{"compound": "bare Ag(111)", "system": "surface Ag atom (bonded to 9 Ag, and to Mo of the adsorbate; 0.1 Å below the adsorbate-free surface's top heavy atom) beside the adsorbed product of the step MoO2Cl2 → MoO2Cl* + Cl*, coverage 0.87 per nm²", "method": "PBEsol ΔSCF on r²SCAN+rVV10 geometries", "remark": "its lab check passed, but had no case like this; the product may have lower forms", "core-level Ag 3d5/2 binding energy (from the Fermi level, calibrated to one measured line) [eV]": 368.37, "core-level Ag 3d5/2 binding-energy shift (relative to the substrate's own line) [eV]": 0.05}